H at the asymmetric 82° grain boundary (-1 3 -2)/(-1 0 1) in C54 TiSi2 (lowest arrangement found, 4.97 solute atoms per nm², with a the shortest axis and c the longest) was studied in r²SCAN, where its shortest H-Si distance equals 1.63 Å, its mean Bader charge of the H solute atoms equals -0.59 e and its mean Voronoi volume of the H solute atoms equals 9.3 Å³.